Calculated properties

Cd$_2$GeSiAs$_4$ (I$\bar{4}$), (001) face, a half layer of As termination above CdSi, from the bulk band edges | hybrid DFT (HSE06) | CBM depth below vacuum: 4.4 eV
strontium titanium iridium oxide Sr$_4$Ti$_3$IrO$_{12}$ (P4/m), (100) face, 2 O termination above Sr$_2$TiIrO$_2$, from the bulk band edges | DFT (r2SCAN) | CBM depth below vacuum: 4.9 eV
Ca2Al2SiO7 (P21), (001) surface, ending in O over CaSiO, from the bulk band edges | hybrid DFT (HSE06) | CBM depth below vacuum: 1.9 eV
BaTeS$_3$ (Pnma), (011) face, a half layer of Te termination above S, from the bulk band edges | hybrid DFT (HSE06) | CBM depth below vacuum: 3.2 eV
double perovskite MoCaSr$_2$O$_6$, (001) face, 2 O termination above CaMo, from the bulk band edges | hybrid DFT (HSE06) | CBM depth below vacuum: 3.0 eV
cubic RbCdF3 (Pm-3m), (100) surface, ending in RbF over CdF2, from the bulk band edges | hybrid DFT (HSE06) | CBM depth below vacuum: 1.8 eV
zinc vanadium oxide Zn$_2$V$_2$O$_7$ (P$\bar{1}$), (001) face, 2 O termination above Zn, from the bulk band edges | hybrid DFT (HSE06) | CBM depth below vacuum: 4.6 eV
Zn3BeSe4 (P-43m), (110) surface, ending in Se over 2 Zn, from the bulk band edges | hybrid DFT (HSE06) | CBM depth below vacuum: 3.3 eV
Sr$_5$SeS$_4$ (C2/m), (010) face, Sr$_5$SeS$_4$ termination above Sr$_5$SeS$_4$, from the bulk band edges | r²SCAN+rVV10 | CBM depth below vacuum: 2.1 eV
MgHg3Te4 (Pmn21), (100) surface, ending in MgHgTe2 over Hg2Te2, from the bulk band edges | r²SCAN+rVV10 | CBM depth below vacuum: 4.7 eV
AgOF (P$\bar{1}$), (11$\bar{1}$) face, AgOF termination above AgOF, from the bulk band edges | DFT (r2SCAN) | CBM depth below vacuum: 4.8 eV
CdMgGe$_2$P$_4$ (I$\bar{4}$), (110) face, P termination above MgGe, from the bulk band edges | hybrid DFT (HSE06) | CBM depth below vacuum: 3.5 eV
scheelite-type TcAgO$_4$, (101) face, Ag termination above O, from the bulk band edges | DFT (r2SCAN) | CBM depth below vacuum: 5.0 eV
gallium oxide GaO (Imm2), (110) face, O termination above Ga, from the bulk band edges | hybrid DFT (HSE06) | CBM depth below vacuum: 3.3 eV
rubidium thulium copper bromide Rb$_3$Tm$_2$Cu$_4$Br$_{13}$ (Pn$\bar{3}$), (100) face, Br (out of Rb$_3$Br$_5$) termination above 2 Cu, from the bulk band edges | r²SCAN+rVV10 (remark: 4f levels left out) | CBM depth below vacuum: 3.2 eV
Dion–Jacobson Ta$_2$NdRbO$_7$ (P4/mmm), (102) face, a half layer of O termination above O and O, from the bulk band edges | hybrid DFT (HSE06) (remark: 4f levels left out) | CBM depth below vacuum: 3.6 eV
sodium zinc vanadium oxide Na$_2$ZnV$_2$O$_7$ (P$\bar{4}$2$_1$m), (100) face, NaO termination above VO, from the bulk band edges | DFT (r2SCAN) | CBM depth below vacuum: 2.3 eV
Ba$_5$Se$_4$S (Immm), (105) face, Ba$_5$Se$_4$S termination above Ba$_5$Se$_4$S, from the bulk band edges | r²SCAN+rVV10 | CBM depth below vacuum: 2.3 eV
Ag$_2$SeO$_4$ (Fddd), (010) face, 2 O termination above Ag, from the bulk band edges | hybrid DFT (HSE06) | CBM depth below vacuum: 5.2 eV
Ge$_3$O$_4$ (P4$_2$/mbc), (100) face, Ge (out of GeO$_2$) termination above 2 O (out of GeO$_2$) and Ge, from the bulk band edges | DFT (r2SCAN) | CBM depth below vacuum: 2.4 eV
Be$_2$TeSe (P$\bar{4}$m2), (110) face, a half layer of Be termination above TeSe, from the bulk band edges | hybrid DFT (HSE06) | CBM depth below vacuum: 3.7 eV
schafarzikite-type NiSb$_2$O$_4$, (210) face, SbO$_2$ (out of Ni$_2$Sb$_2$O$_4$) termination above SbO$_2$, SbO (out of SbO$_2$), O, Ni$_2$Sb$_2$, O, O, 2 O (out of SbO$_2$), 2 O (out of SbO$_2$), Ni$_2$Sb$_2$O$_2$ (out of Ni$_2$Sb$_2$O$_4$) and SbO$_2$, from the bulk band edges | r²SCAN+U | CBM depth below vacuum: 4.3 eV
TiSi$_2$O$_6$ (C2/c), (100) face, a half layer of O termination above Si, a half layer of O and O, from the bulk band edges | hybrid DFT (HSE06) | CBM depth below vacuum: 4.2 eV
barium hydride BaH$_2$ (P6$_3$/mmc), (10$\bar{1}$0) face, a half layer of H termination above BaH, from the bulk band edges | hybrid DFT (HSE06) | CBM depth below vacuum: 1.7 eV
AlAg$_2$AsSe$_4$ (I$\bar{4}$), (110) face, AgAlSe$_2$ termination above Se, from the bulk band edges | r²SCAN+rVV10 | CBM depth below vacuum: 4.2 eV
BaCoOS (Cmcm), (010) surface, ending in S over Ba, from the bulk band edges | hybrid DFT (HSE06) | CBM depth below vacuum: 2.9 eV
RbAuSe (Cmcm), (010) surface, ending in Se over Rb, from the bulk band edges | r²SCAN+rVV10 | CBM depth below vacuum: 2.3 eV
AuPS$_4$ (P$\bar{1}$), (01$\bar{1}$) face, S termination above S and S, from the bulk band edges | hybrid DFT (HSE06) | CBM depth below vacuum: 4.6 eV
intermetallic Rb$_2$In$_3$ (I4/mmm), (110) face, Rb termination above In, from the bulk band edges | hybrid DFT (HSE06) | CBM depth below vacuum: 1.8 eV
lithium calcium antimonide LiCaSb (Pnma), (210) face, Sb termination above Ca, from the bulk band edges | DFT (r2SCAN) | CBM depth below vacuum: 3.0 eV
potassium erbium telluride KErTe$_2$ (R$\bar{3}$m), (0001) face, a half layer of K termination above Te, from the bulk band edges | hybrid DFT (HSE06) (remark: 4f levels left out) | CBM depth below vacuum: 0.1 eV
C18H32MnN2O8P2 (P-1), (010) surface, ending in H over H, CH (out of CH2O), 2 H (out of C2H3), H, C2H (out of C2H3), CO, HO (out of CH2O), H, P and 2 H, from the bulk band edges | r²SCAN+rVV10 | CBM depth below vacuum: 3.1 eV